Computed values

## YBr3 (space group No. 148), two-dimensional crystal, 4-layer slab
rVV10 results
cleaving energy: 0.23 J/m²

## La2SnI2 (space group No. 164), two-dimensional crystal, 2-layer slab
rVV10 results
cleaving energy: 0.26 J/m²

## ordered Sb2SSe0.5Te1.5 (space group No. 8), two-dimensional crystal, 2-layer slab
rVV10 results
cleaving energy: 0.51 J/m²

## Ag2TcI6 (space group No. 148), two-dimensional crystal, thickness 1 layer
r²SCAN+rVV10 results
cleaving energy: 0.30 J/m²

## Bi2Sb4Se4Te5 (space group No. 8), two-dimensional crystal, thickness 1 layer
r²SCAN+D3(BJ) results
cleaving energy: 0.32 J/m²

## HMnCl3 (space group No. 2), two-dimensional crystal, thickness 1 layer
rVV10 results
remark: not the ground state
cleaving energy: 0.18 J/m²

## GeI2 (space group No. 166), two-dimensional crystal, 2-layer slab
rVV10 results
cleaving energy: 0.30 J/m²

## ordered PtSe1.5Te0.5 (space group No. 12), two-dimensional crystal, 3-layer slab
r²SCAN+rVV10 results
cleaving energy: 0.43 J/m²

## Zr2TiSn2Se10 (space group No. 12), two-dimensional crystal, 2-layer slab
r²SCAN+D3(BJ) results
cleaving energy: 0.35 J/m²

## TaSn2S6 (space group No. 12), two-dimensional crystal, 2-layer slab
r²SCAN+D3(BJ) results
cleaving energy: 0.33 J/m²

## Nb2Se (space group No. 129), two-dimensional crystal, 2-layer slab
rev-vdW-DF2 results
cleaving energy: 0.50 J/m²

## C3N2H4I (space group No. 12), two-dimensional crystal, thickness 1 layer
DFT (LDA) results
cleaving energy: 0.28 J/m²

## o-SiP2 (space group No. 62), two-dimensional crystal, 3-layer slab
r²SCAN+rVV10 results
cleaving energy: 0.34 J/m²

## Pt3PdS8 (space group No. 166), two-dimensional crystal, 2-layer slab
PET-MAD-S 1.6+D3(BJ) (machine-learned potential) results
cleaving energy: 0.49 J/m²

## In3SeF7 (space group P3m1), sheet, 2 layers
HSE06+D3 results
cleaving energy: 0.08 J/m²

## VSn2S6 (space group R-3), sheet, 1 layer
rVV10 results
remark: doubtful: the cells may differ in a second way, such as a distortion that only some of them made, so their differences needn't come from the stated change
cleaving energy: 0.40 J/m²

## TlGeF2Br (space group No. 11), two-dimensional crystal, thickness 1 layer
rVV10 results
remark: doubtful: differences from other cells or methods may come from unequal k-meshes, smearings or other settings
cleaving energy: 0.38 J/m²

## CdI2-type VBr2 (space group P-3m1), sheet, 1 layer
HSE06+D3 results
remark: not the ground state
cleaving energy: 0.17 J/m²

## Zr2TaSe5Te (space group No. 8), two-dimensional crystal, 2-layer slab
rVV10 results
cleaving energy: 0.44 J/m²

## HfPt4S2Se8 (space group No. 8), two-dimensional crystal, 2-layer slab
rVV10 results
cleaving energy: 0.43 J/m²

## PbCdBr2I2 (space group C2/m), sheet, 3 layers
rVV10 results
cleaving energy: 0.26 J/m²

## TaWS2Se2 (space group Cm), sheet, 2 layers
rVV10 results
cleaving energy: 0.53 J/m²

## V2CdBr6 (space group No. 12), two-dimensional crystal, thickness 1 layer
HSE06+D3 results
remark: not the ground state
cleaving energy: 0.16 J/m²

## Th2S2SeH2 (space group No. 166), two-dimensional crystal, 2-layer slab
PET-OMat-S+D3(BJ) (machine-learned potential) results
cleaving energy: 0.36 J/m²